Calculated properties

We ran GGA-PBEsol on Au6GaAlF12 (R-3m) (at 5 GPa) and found that its change in volume is -5.072 %.
We ran GGA-PBE on Ti (P6/mmm) (at 8 GPa) and found that its change in volume is -6.083 %.
We ran rev-vdW-DF2 on GeSn2C3 (P3m1) (at 4 GPa) and found that its change in volume is -4.805 %.
We ran GGA-PBEsol on Al2Cu2Ag2Au3 (P3m1) (at 1.5 gigapascals) and found that its change in volume is -1.020 %.
When TeBr2 (P42/mnm) (at 1 gigapascals) is calculated with r²SCAN+D3(BJ), the change in volume is -8.815 %.
When MoTaS2Te2 (P3m1) (at 1 gigapascals) is calculated with PBE+D3(BJ), the change in volume is -1.842 %.
We ran GGA-PBE on Ge2SSe (R-3m) (at 6 gigapascals) and found that its change in volume is -7.882 %.
We ran GGA-PBEsol on PdFe2Ru (P4/mmm) (at 6 gigapascals) (remark: doubtful) and found that its change in volume is -2.915 %.